Calculated properties

crystal, symmetry, case, method, remark, result
TiSn₂O₄, P4₂/mbc, "As at the Sn position, 1 out of 8", PBEsol, -, largest spin moment on one atom 0.234 μB
pyrite-type ZnO₂, -, "Mg at the Zn position, 1 out of 16", HSE06, -, substitution energy -2.86 eV
ZnAgPO₄ (100), I-4, 12.8 Å thick film, HSEsol, doubtful: it includes the strain energy of another functional's geometry, surface energy 0.59 J/m²
Cu₃Ag₂ (100), P4/mmm, 9.8 Å thick film, HSE06, -, calculated band gap 0.00 eV
Al₂S₃, C2/m, "neutral vacancy on the Al sublattice (6-fold site), 60-site supercell, μ_Al at the Al-rich limit", vdW-DF2, doubtful: it includes the strain energy of another functional's geometry, defect formation energy 5.36 eV
Ni₄MnGe (100), C2/m, 7.5 Å thick film, PBEsol, -, net moment 0.65 μB per atom
MoCrCN (11-20), P3m1, 7.0 Å thick film, LDA, -, work function 4.46 eV
BiCsO₂, C2/c, "Pb at the Bi position, 1 out of 8", r²SCAN+rVV10, -, net spin moment of the cell 1 μB; largest spin moment on one atom 0.181 μB
WTa₃S₆Se₂, Imm2, "neutral vacancy on the Se sublattice, periodic cell with 24 atoms", r²SCAN+D3(BJ), -, mean outward shift of the defect site's first shell of neighbours 0.168 Å; largest shift of a host atom 0.466 Å
Sn₃ZrZn₂O₁₀, Cm, -, r²SCANh, -, calculated band gap 3.27 eV
InSc₈S₄, I4/m, "neutral Sc self-interstitial, periodic cell with 26 atoms", r2SCAN, -, density of states within about 0.4 eV of the Fermi level 0.700 states/eV per atom
ZrCoC, P-62m, -, PBEsol, -, bulk modulus 251 GPa
Ga₂InPd₈, Immm, "Zn at the Pd position (next to 2 Ga, 2 In and 7 Pd), 1 out of 24", r²SCAN+rVV10, doubtful: it includes the strain energy of another functional's geometry, substitution energy -0.37 eV
Al₃NiPt₂, P-4m2, "Ga at the Pt position, 1 out of 8", HSE06, doubtful: it includes the strain energy of another functional's geometry, substitution energy 2.12 eV
Sn₂Au₃Sr, P-1, -, TASK, -, density of states within about 0.4 eV of the Fermi level 0.288 states/eV per atom
InPt₂Ba₂ (010), C2/c, 12.4 Å thick film, HSE06, -, calculated band gap 0.00 eV